With LC-ωPBE-D3(BJ)/SMD//B3LYP-D4, we obtain for Ta–O bond cleavage in TaO(OH)₂-OTaO(OH)₂ (a cluster model of Ta₂O₅) by H₃PO₄ in aqueous solution (2 additional explicit water molecules, 1 M etchant, pathway in which the metal first binds the incoming group) (remark: this method missed its lab check; a lower path may exist; the metal has fewer neighbors than in many solids, so may react far more easily than its film; the metal may hold too few waters; ωB97M-V's barriers on metals are below measured ones; forms with a further bridge, which can be much lower, were left out) a Gibbs free energy barrier at 25 °C (largest rise from the reactants or any preceding minimum) of 71.5 kJ/mol and a log10 k (Eyring, per bond, k in s⁻¹, 25 °C, 1 M etchant) of 0.3.
Calculations on one H2O molecule in amorphous La2Hf2O7 (at one cell's lowest site, centred 2.39 Å from the nearest atom of the undisturbed glass, closest contact H to O 1.41 Å) with rev-vdW-DF2 on r2SCAN+rVV10 geometries (remark: not checked against measurements; a learned potential made the glass; for the intact gas, which may also react with the glass; a lower site may be missing) yield a ΔE_sol (free gas → dissolved state, negative if exothermic) of -0.35 eV.
Calculations on the reaction SiH3N(CH3)2* → N(CH3)2* + SiH3* on Si-terminated PtSi(011) (axes b < a < c) precovered with 5.1 F per nm² (simulation cell of 1.58 nm² in the surface plane) with r2SCAN+rVV10//rev-vdW-DF2 (remark: the same calculation in rev-vdW-DF2 missed its lab check on clean surfaces' barriers; the surface itself rearranges; the layer rearranges into a higher form than its reference, and a lower one may exist; it binds differently on the clean surface) yield a transition-state energy relative to that on the clean surface, both referenced to the gas phase of 1.24 eV.
With r2SCAN + transition-state theory with a kT/h prefactor, we obtain for a regular O atom near the interface of SiO2 on 4H-SiC(1-100) (2.0 Å into the amorphous SiO2 from interface 1, total charge +1, reaction: among the atoms of H in a bond of the channel, a step that breaks C-H and forms O-H) (remark: one path at one site in one model; a more direct path may be much lower; the products have a lower arrangement; not checked against measurements) a decadic logarithm of the ZPVE-corrected rate constant of the reverse reaction in s⁻¹ at 125 °C of -3.5 and a decadic logarithm of the ZPVE-corrected rate constant of the reverse reaction in s⁻¹ at 400 °C of 3.4.
Calculations on the point defect Oᵢ in baddeleyite (ZrO₂) (N↑ − N↓ equivalent to 1 μB at q = -1 and 0 μB at q = -2) with HISS (remark: one charge is never the lowest (negative U); such values missed their lab check) yield a vertical PL energy, conduction band electron captured by the defect at q = -1 of 1.55 eV and an E_opt (vertical), electron photoionization to the conduction band from charge -2 of 5.26 eV.
Calculations on the point defect Os_{Al} in wurtzite AlN (charge +2, spin 1/2, about Cs symmetry, nucleus: Os with 4 N at 1.87 to 2.01 Å, part of the defect and with the most spin) with DD-PBE0 on HSE06 geometries (remark: transition-metal guests' couplings missed their lab check; the orbital term is left out, and may be large; the isotropic part lacks core polarization) yield a ¹⁸⁹Os anisotropic hyperfine parameter b (A_∥ = a + 2b) of -72.1 MHz.
With ωB97X-D3(BJ), we obtain for the pre-reactive complex for the protonolysis reaction Hf(CH₃O)₃(OH) + H₂O → Hf(CH₃O)₂(OH)₂ + CH₃OH in the gas phase (spin singlet) a r(H–O) for the bond made in the reaction of 2.17 Å and a bond order (Mayer) of the H–O bond formed on going from reactants to products of 0.03.
With rev-vdW-DF2, we obtain for atomic N adsorbed on Ru(0001) precovered with 1.9 (Cp) per nm² (1.59 nm² cell) (remark: this method missed its lab check on clean surfaces; the clean surface's cell may differ in width) a ΔΔE_ads vs. clean surface (positive = weaker binding) of 0.03 eV.
Calculations on the reaction Si-O + HBr → Si-Br + H-O of one molecule with one Si-O bond in amorphous Hf2Si2O5N2 (at one 1.67 Å bond picked as typical, with the attacked Si bonded to 2 O and 2 N, and the leaving O to 2 Si at an angle of 129° to the bond) with r2SCAN+rVV10 (remark: not checked against measurements; a learned potential made the glass; other bonds change too; the search is unsure in glasses with a metal) yield an energy of the unreacted molecule adjacent to the bond vs. the isolated molecule and guest-free glass of 1.93 eV.
Calculations on bond cleavage in Mo(NH₃)(CO)₄* yielding Mo(NH₂)(CO)₄* and H* on the Mo/N-terminated (001) facet of β-phase Mo₂N with harmonic transition-state theory on r2SCAN+rVV10//rev-vdW-DF2 (remark: the same calculation in rev-vdW-DF2 missed its lab check on barriers; a ligand is bound by another atom than usual) yield a log10 k_b (s⁻¹ per site, unit coverages) at 300 °C of -2.5.
Calculations on interstitial H next to interstitial H in α-quartz GeO2 (P3121) (charge +1, spin 1/2, about C1 symmetry, nucleus: O with 1 H at 0.98 Å and 2 Ge at 1.80 to 2.19 Å, 2.19 Å from the atom with the most spin) with DD-PBE0 on HSE06 geometries (remark: this charge is never the stable one) yield a ¹⁷O isotropic hyperfine coupling constant of -224 MHz, a ¹⁷O anisotropic hfi parameter (A∥ − a)/2 of -16.9 MHz, a ¹⁷O quadrupole coupling constant of 7.32 MHz and a net unpaired spin inside the atomic Voronoi polyhedron of 0.123 electrons.
With RPBE, we obtain for As substituting for Si at the coincidence interface of Si-terminated NiSi2(111) with O-terminated α-quartz SiO2(0001) (one solute atom per 0.88 nm², matched at 7:4 surface cells, rotated by 19.1°, SiO2 strained by 2.4% and 2.4%) (remark: not checked against measurements; an idealized interface, with no sites tried inside the SiO2; the partner has distorted) a solute segregation energy to the energetically preferred site from a substitutional site in bulk NiSi₂ (negative if bound) of -0.93 eV.
With PBEsol on rescaled r2SCAN geometries, we obtain for a free-standing (112) slab, 0.68 nm thick, of NbAs (I4₁md) (6 atomic planes, asymmetric terminations, Nb-terminated upper surface with an ordered array of 3.2 H adatoms per nm², 300 K, current parallel to [1-10]) (remark: not checked against measurements; functionals differ widely on its moments) a ballistic conductance per unit width of 3.14 G₀/nm, a ballistic conductance per unit cross-sectional area of 0.361 ×10¹⁵ S/m², a ballistic conductance per unit area relative to bulk of 5.87, a bulk-normalized conductivity (CRTA, same τ as bulk) of 1.99, a relative contribution of the majority spin channel to the total ballistic conductance of 59 % and a G_bal/G_bal,clean along the same crystal direction of 0.882.
Calculations on an ordered monolayer of the carboxylic acid C11H5F17O2 (R-COOH → RCOO* + ½ H2, R = 1H,1H,2H,2H-perfluorodecyl) on bare WC(0001), ending in W (molecules packed at 2.28 per nm², 1 to a cell) with r2SCAN+rVV10 on rev-vdW-DF2 geometries (remark: not checked against measurements; a carboxylate has bent over, and binds through its carbon too) yield a per-molecule reaction energy ΔE_r (from the uncoated surface and gaseous reactant, ΔE_r < 0 favorable) of -2.59 eV.
With r²SCAN, we obtain for Fe interstitial migration in NbB₂ (P6/mmm) a μ(Fe) in the lowest-energy state of 0 Bohr magnetons, a defect relaxation volume in the ground state of 16.6 Å3 and a shortest Fe–B interatomic distance in the most stable configuration of 1.91 Å.
Calculations on GaSb (F-43m) at a substitutional Zn doping level of 2.7×10²⁰ cm⁻³ (Ga-site dopant fraction x = 1.56%) (non-SOC calculation, ordered array of charge-neutral dopants, undoped r2SCAN+rVV10 cell parameters) with r²SCAN (remark: not checked against measurements) yield an rms hole–defect scattering matrix element of the dopant multiplied by supercell volume Ω, for q = 0.45 Å⁻¹ at 0.22 eV from the valence band maximum of 44 eV Å³.